With rev-vdW-DF2, we obtain for CH$_{2}$C(CH$_{2}$)N on Si-terminated CoSi$_{2}$(111) (remark: this method missed its lab check) a formation energy referenced to gas-phase CH$_{4}$, NH$_{3}$ and H$_{2}$ of 2.95 eV.
With HSE06, we obtain for P42/nmc-phase ZrO$_{2}$ whose cation sites are 18.8% Tm and whose O sites are 4.69% vacant, the vacancies compensating the dopant (0 GPa, Zr$_{26}$Tm$_{6}$O$_{61}$ quasirandom supercell, single configuration) (remark: the same calculation in r2SCAN+rVV10 missed its lab check; the tetragonal cell is distorted, and is tetragonal only on average; nearer to cubic than to tetragonal) an orientationally averaged static dielectric constant, clamped cell of 29.9, a smallest principal component of the clamped static dielectric tensor of 27.5, a middle principal static relative permittivity at fixed strain of 29.7 and a highest principal static relative permittivity at constant strain of 32.4.